{"compound": "Zr3Rh4Ge4", "space_group": "Immm", "method": "r2SCAN", "real permittivity ε′ at 633 nm": 6.2, "imaginary dielectric function ε2(633 nm)": 24}
{"compound": "ScPd2Ge", "space_group": "Cmcm", "method": "r2SCAN", "real permittivity ε′ at 633 nm": 2.5, "imaginary dielectric function ε2(633 nm)": 18}
{"compound": "NbTiHf2N", "space_group": "P4/mmm", "method": "r2SCAN", "real permittivity ε′ at 633 nm": 0.93, "imaginary dielectric function ε2(633 nm)": 20}
{"compound": "AgPdLaGe2", "space_group": "I-4m2", "method": "r2SCAN", "real permittivity ε′ at 633 nm": 0.62, "imaginary dielectric function ε2(633 nm)": 13}
{"compound": "Hf4C3S", "space_group": "P63/mmc", "method": "r2SCAN", "real permittivity ε′ at 633 nm": -4.2, "imaginary dielectric function ε2(633 nm)": 13}
{"compound": "NbTaSb4", "space_group": "Cm", "method": "r2SCAN", "real permittivity ε′ at 633 nm": 18, "imaginary dielectric function ε2(633 nm)": 20}
{"compound": "Pt3RhSr2As4", "space_group": "P-4m2", "method": "r2SCAN", "real permittivity ε′ at 633 nm": -4.8, "imaginary dielectric function ε2(633 nm)": 12}
{"compound": "NiIr", "space_group": "P-6m2", "method": "r2SCAN", "real permittivity ε′ at 633 nm": -8.8, "imaginary dielectric function ε2(633 nm)": 35}
{"compound": "Sn3Co2", "space_group": "P63/mmc", "method": "r2SCAN", "real permittivity ε′ at 633 nm": 1.2, "imaginary dielectric function ε2(633 nm)": 22}
{"compound": "Zr2AgS4", "space_group": "Fd-3m", "method": "r2SCAN", "real permittivity ε′ at 633 nm": 8.8, "imaginary dielectric function ε2(633 nm)": 1.2}
{"compound": "SnMgLa2C", "space_group": "P4/mmm", "method": "r2SCAN", "real permittivity ε′ at 633 nm": 4.7, "imaginary dielectric function ε2(633 nm)": 15}
{"compound": "IrCa2Sb2", "space_group": "C2/m", "method": "r²SCAN+rVV10", "real permittivity ε′ at 633 nm": 5.3, "imaginary dielectric function ε2(633 nm)": 10}
{"compound": "TiNi9Ge2", "space_group": "P4/mmm", "method": "r2SCAN", "real permittivity ε′ at 633 nm": -11, "imaginary dielectric function ε2(633 nm)": 28}
{"compound": "Hf2MnCu", "space_group": "Fm-3m", "method": "r2SCAN", "real permittivity ε′ at 633 nm": -2.0, "imaginary dielectric function ε2(633 nm)": 23}
{"compound": "Zn5Sm", "space_group": "P6/mmm", "method": "r2SCAN", "real permittivity ε′ at 633 nm": 5.5, "imaginary dielectric function ε2(633 nm)": 24}
{"compound": "Ir2Hf2Y", "space_group": "I4/mmm", "method": "r2SCAN", "real permittivity ε′ at 633 nm": 1.7, "imaginary dielectric function ε2(633 nm)": 15}
{"compound": "ZnPd2Si", "space_group": "Cmcm", "method": "r2SCAN", "real permittivity ε′ at 633 nm": -1.8, "imaginary dielectric function ε2(633 nm)": 20}
{"compound": "Pd12AgSn3", "space_group": "P4/mmm", "method": "r2SCAN", "real permittivity ε′ at 633 nm": -8.9, "imaginary dielectric function ε2(633 nm)": 23}
{"compound": "Pt5Pd5Ba2", "space_group": "Pmmm", "method": "r2SCAN", "real permittivity ε′ at 633 nm": -5.3, "imaginary dielectric function ε2(633 nm)": 22}
{"compound": "InCu2Lu2", "space_group": "P4/mbm", "method": "r2SCAN", "real permittivity ε′ at 633 nm": -3.6, "imaginary dielectric function ε2(633 nm)": 16}
{"compound": "NbTi4C4", "space_group": "I4/m", "method": "r2SCAN", "real permittivity ε′ at 633 nm": 0.86, "imaginary dielectric function ε2(633 nm)": 24}
{"compound": "TaScC2", "space_group": "R-3m", "method": "r2SCAN", "real permittivity ε′ at 633 nm": 3.3, "imaginary dielectric function ε2(633 nm)": 15}
{"compound": "AlZnAg5", "space_group": "Cmcm", "method": "r2SCAN", "real permittivity ε′ at 633 nm": -15, "imaginary dielectric function ε2(633 nm)": 15}
{"compound": "Au2HfGa", "space_group": "I4/mmm", "method": "r2SCAN", "real permittivity ε′ at 633 nm": -5.3, "imaginary dielectric function ε2(633 nm)": 21}
{"compound": "Y4TeS2", "space_group": "R-3m", "method": "r²SCAN+rVV10", "real permittivity ε′ at 633 nm": -1.5, "imaginary dielectric function ε2(633 nm)": 13}
{"compound": "SnAuAs2", "space_group": "C2/m", "method": "r2SCAN", "real permittivity ε′ at 633 nm": -7.1, "imaginary dielectric function ε2(633 nm)": 22}
{"compound": "Pt6Ca2Si3", "space_group": "P-62m", "method": "r2SCAN", "real permittivity ε′ at 633 nm": -0.89, "imaginary dielectric function ε2(633 nm)": 19}
{"compound": "Ga4RuNi2Ca", "space_group": "R-3m", "method": "r2SCAN", "real permittivity ε′ at 633 nm": -5.8, "imaginary dielectric function ε2(633 nm)": 19}
{"compound": "Al5PtRhCa", "space_group": "Imm2", "method": "r2SCAN", "real permittivity ε′ at 633 nm": -5.8, "imaginary dielectric function ε2(633 nm)": 16}
{"compound": "SnRh3Ba2", "space_group": "R-3m", "method": "r2SCAN", "real permittivity ε′ at 633 nm": -3.4, "imaginary dielectric function ε2(633 nm)": 19}
{"compound": "L21 SnNi2Mg", "method": "r2SCAN", "real permittivity ε′ at 633 nm": 2.6, "imaginary dielectric function ε2(633 nm)": 9.7}
{"compound": "Pd3Ni", "space_group": "Pm-3m", "method": "r2SCAN", "real permittivity ε′ at 633 nm": -19, "imaginary dielectric function ε2(633 nm)": 19}